Calculated properties

DFT (r2SCAN) gives neutral Te_Cd in cadmium tin telluride CdSn2Te3 (P-3m1) (periodic cell with 24 atoms) (remark: doubtful) a DOS near E_F (about ±0.4 eV) of 0.311 states/eV per atom.
vdW-DF predicts that Ge substituting for Si (site 2 of 4) in Ti3IrSi4 (Pm) (12.5% Ge) (remark: doubtful: the average over energy may be far from the value at the Fermi level itself, and can even change the other way) has a DOS near E_F (about ±0.4 eV) of 0.555 states/eV per atom.